Computed values

| Formula | Case | Method | Remark | Shortest bond length between an O atom of the adsorbate and an Ge atom of the surface [Å] | Largest change in O-O bond length on adsorption [Å] |
|---|---|---|---|---|---|
| O3 adsorbed on Ge(111), with one H on each top Ge atom | coverage 0.80 per nm², intact | r2SCAN+rVV10 | at best metastable, as a reacted form is lower in r2SCAN+rVV10 | 1.93 | 0.285 |